DFT results

| Formula | Space group | Case | Method | Remark | Result |
|---|---|---|---|---|---|
| beta-N4Si3 | P63/m | Hf dopant on a Si site complexed with a N monovacancy, on the N site with 3 Si neighbours at a mean 1.73 Å, net spin 0 μB at charge +3 and 1 μB at charge +2, in a metastable form at charge +2 | HISS | one charge is never the lowest (negative U); one vibration describes it poorly; such values missed their lab check | S (q = +3, from the q = +2 geometry) 49; effective phonon energy ħΩ in charge state +3, along the +3/+2 configuration coordinate 30 meV; S (q = +2, from the q = +3 geometry) 37; effective phonon energy ħΩ in charge state +2, along the +3/+2 configuration coordinate 43 meV; emission FWHM at 0 K for electron capture in charge state +3 0.51 eV |
| monoclinic HfO2 | P21/c | W on Hf's site next to interstitial H, net spin 2 μB at charge +1 and 1 μB at charge 0, in a metastable form at charge +1 | r2SCAN meta-GGA | the spin is unsure; a lower electronic state was found; one vibration describes it poorly; from an extrapolated curve; such values missed their lab check | S (q = 0, from the q = +1 geometry) 36 |
| AsGa | - | Se dopant on an As site complexed with an As monovacancy, net spin 0 μB at charge 0 and 1 μB at charge -1 | r2SCAN meta-GGA | one charge is never the lowest (negative U); the same atoms are lower as another defect; it has rearranged away from the named sites; one vibration describes it poorly; from an extrapolated curve; such values missed their lab check | S (q = 0, from the q = -1 geometry) 24 |
| OZn | - | P dopant on an O site, net spin 1 μB at charge +4 and 0 μB at charge +3 | DD-r2SCAN | it has rearranged away from the named sites; one charge is never the lowest (negative U); the same atoms are lower as another defect; an unsure charge correction; one vibration describes it poorly; such values missed their lab check | S (q = +4, from the q = +3 geometry) 86; effective phonon energy ħΩ in charge state +4, along the +4/+3 configuration coordinate 11 meV; S (q = +3, from the q = +4 geometry) 57; effective phonon energy ħΩ in charge state +3, along the +4/+3 configuration coordinate 18 meV; emission FWHM at 0 K for electron capture in charge state +4 0.30 eV |
| SeZn | - | H interstitial defect, net spin 0 μB at charge +1 and 1 μB at charge 0 | r2SCAN meta-GGA | a lower electronic state was found; one charge is never the lowest (negative U); one vibration describes it poorly; such values missed their lab check | S (q = +1, from the q = 0 geometry) 110; effective phonon energy ħΩ in charge state +1, along the +1/0 configuration coordinate 23 meV; effective phonon energy ħΩ in charge state 0, along the +1/0 configuration coordinate 23 meV |
| AlN | - | O interstitial defect, net spin 0 μB at charge 0 and 1 μB at charge -1 | HSE06 hybrid DFT | one charge is never the lowest (negative U); one vibration describes it poorly; such values missed their lab check | S (q = 0, from the q = -1 geometry) 67; effective phonon energy ħΩ in charge state 0, along the 0/-1 configuration coordinate 39 meV; effective phonon energy ħΩ in charge state -1, along the 0/-1 configuration coordinate 53 meV; PL band width W(0 K) for hole capture by the -1 state 0.56 eV |
| anatase (O2Ti) | - | Ti monovacancy, net spin 0 μB at charge -2 and 1 μB at charge -3, in a metastable form at charge -2 | HSE06 hybrid DFT | one charge is never the lowest (negative U); a lower electronic state was found; one vibration describes it poorly; such values missed their lab check | S (q = -2, from the q = -3 geometry) 29; effective phonon energy ħΩ in charge state -2, along the -2/-3 configuration coordinate 85 meV; effective phonon energy ħΩ in charge state -3, along the -2/-3 configuration coordinate 39 meV |
| monoclinic Ga2O3 | - | K dopant on a Ga site, on the Ga site with 6 O neighbours at a mean 2.00 Å, net spin 0 μB at charge 0 and 1 μB at charge -1 | DD-r2SCAN | a lower electronic state was found; one charge is never the lowest (negative U); one vibration describes it poorly; from an extrapolated curve; such values missed their lab check | S (q = -1, from the q = 0 geometry) 130 |
| sinoite (N2OSi2) | - | P dopant on a Si site, net spin 0 μB at charge -1 and 1 μB at charge -2 | DD-r2SCAN | it has rearranged away from the named sites; one charge is never the lowest (negative U); one vibration describes it poorly; from an extrapolated curve; such values missed their lab check | S (q = -2, from the q = -1 geometry) 81 |
| alpha-quartz GeO2 | P3121 | Mg dopant on a Ge site, net spin 0 μB at charge 0 and 1 μB at charge -1, in a metastable form at charge -1 | HISS | it has rearranged away from the named sites; one vibration describes it poorly; such values missed their lab check | S (q = 0, from the q = -1 geometry) 97; effective phonon energy ħΩ in charge state 0, along the 0/-1 configuration coordinate 26 meV; effective phonon energy ħΩ in charge state -1, along the 0/-1 configuration coordinate 29 meV; PL band width W(0 K) for hole capture by the -1 state 0.59 eV |